## tetragonal Fe₂NbTi₃ in No. 123
HISS results
volume: 14.2 Å^3/atom

## rhombohedral In₂O₃, +6.75% shear, axes [1-100] and [11-20]
BLYP results
calculated VBM–CBM gap: 0.48 eV
experiment: unstrained In2O3 (corundum (α), R-3c): optical gap 3.7 eV

## orthorhombic GaMnNO in No. 29, same cell size and shape as ZnGaNO
r²SCAN results
remark: doubtful
reflectivity at 589 nm: 14.85 %
k at 589 nm: 0.121

## Sr2RuFeO6 in C2/m, +0.5% uniaxial strain along [100]
PET-OMat-S (machine-learned potential) results
energy relative to the unstrained structure: 0.204 meV atom⁻¹
uniaxial stress (tension positive): 1.017 GPa